r²SCAN run on Ba2TiGe2O8 (Cmm2) finished: heat of formation = -2.70 eV atom⁻¹
AM05 run on stannite ZnCu2GeSe4 (I-42m, no. 121) finished: heat of formation = -0.34 eV atom⁻¹